Calculated properties

In5Al3Sb8 in Cm, neutral native aluminum interstitial, pure-element reservoirs, 48-atom supercell by DFT (PBEsol) => energy of formation 1.7 eV
TiTa2Nb3C3 in R3, neutral titanium monovacancy, 36-atom supercell by HISS => electronic density of states near the Fermi level (within about 0.4 eV) 0.357 states/eV per atom
LaPd5Al2 in I4/mmm, (100) facet, slab thickness = 6.2 Å by r2SCAN meta-GGA => calculated band-gap energy 0.0 eV
Fe3Co2 in P4/mmm by r2SCAN meta-GGA => heat of formation -0.2 eV atom⁻¹